DFT results

According to LDA, orthorhombic AlIn4P5 (space group No. 44) has a formation energy per atom of -0.3 eV/atom. According to HSE06, rhombohedral GaInS2 (space group No. 166) has a theoretical band gap of 0.2 eV. According to PBEsol, trigonal Cd3S2SnTe2 (space group No. 156) (at a pressure of 6 GPa) (remark: without LO-TO splitting) has a highest Γ-point phonon frequency of 296 cm^-1. At the LDA level, monoclinic K2LaO4Y (space group No. 10) shows a formation energy per atom of -3.0 eV/atom. According to SevenNet-l3i5+D3(BJ) (machine-learned potential), monoclinic HgMgO3Zn (space group No. 10) has a highest Gamma-point phonon wavenumber of the calculated cell of 699.9 cm^-1 and a ΔH_mix relative to Zn2HgO3 (R-3m) and Mg2HgO3 (R-3m) of 0.339 meV atom⁻¹. At the rMS-RPBEl level, cubic FeRuSnZr (space group No. 216) (uniaxial strain ∥ [110]: +1.6%) shows a strain energy Es of 3.416 meV atom⁻¹ and a uniaxial stress (tension positive) of 4.456 GPa. At the r2SCAN+D3(BJ) level, monoclinic GaIn3SSe3 (space group No. 8) (at a pressure of 2 GPa) shows an average volume per atom of 26 Å³/atom. According to LDA, tetragonal AgIr3Ru2 (space group No. 123) has a density of states within about 0.2 eV of the Fermi energy of 0.798 states/eV per atom.